{"formula": "gas-phase ligand exchange Rh(acac)(cod) + AlH3 → RhH(cod) + AlH2(acac)", "case": "acac: acetylacetonate, cod: 1,5-cyclooctadiene", "xc": "r2SCAN-D4//ωB97X-D3(BJ)", "remark": "not checked against measurements", "ΔH_rxn at 298 K [kJ/mol]": -76.7}
{"formula": "the gas-phase reaction TiI4 + H2 → TiHI3 + HI", "xc": "ωB97M-V//PBE0-D3(BJ) in PySCF", "remark": "not checked against measurements", "enthalpy of reaction at 298 K [kJ/mol]": 144.9}
{"formula": "gas-phase reaction AlH2(iPr) → AlH3 + propene", "xc": "CCSD(T)//PBE0-D3(BJ)", "remark": "not checked against measurements", "enthalpy of reaction at 298 K [kJ/mol]": 94.3}
{"formula": "gas-phase reaction SiH4 + H2O → SiH3(OH) + H2", "xc": "ωB97M-V//PBE0-D3(BJ)", "enthalpy of reaction at 298 K [kJ/mol]": -68.2, "ΔGr at 298 K and 1 bar [kJ/mol]": -67, "ΔGr at 500 K and 1 bar [kJ/mol]": -66, "ΔGr at 700 K and 1 bar [kJ/mol]": -67}
{"formula": "gas-phase reaction IrF3 + NH3 → IrF2(NH2) + HF", "xc": "CCSD(T)//PBE0-D3(BJ)", "remark": "not checked against measurements; a ground state's spin is unsure; the program warned about an electronic state", "enthalpy of reaction at 298 K [kJ/mol]": -91.7}
{"formula": "the gas-phase reaction CH3C(O)OH + Si(O)(OSiH3)3 → CH2C(O)OH + Si(OH)(OSiH3)3", "case": "second reactant: a molecular model of a non-bridging oxygen, which is an Si-O radical; surface modeled: silica", "xc": "r2SCAN-D4//ωB97X-D3(BJ)", "remark": "not checked against measurements", "ΔH_rxn at 298 K [kJ/mol]": -100.1}
{"formula": "gas-phase reaction SnH3(NEtMe) → SnH3(NHMe) + C2H4", "xc": "PBE0-D3(BJ)", "remark": "not checked against measurements", "enthalpy of reaction at 298 K [kJ/mol]": 91.4, "reaction entropy change at 298 K, 1 bar [J/(mol K)]": 166}
{"formula": "gas-phase reaction GeCl3(NHEt) → GeCl3(NH2) + C2H4", "xc": "ωB97M-V//PBE0-D3(BJ)", "remark": "not checked against measurements", "enthalpy of reaction at 298 K [kJ/mol]": 70.8, "ΔGr at 298 K and 1 bar [kJ/mol]": 23, "ΔGr at 500 K and 1 bar [kJ/mol]": -12, "ΔGr at 700 K and 1 bar [kJ/mol]": -46}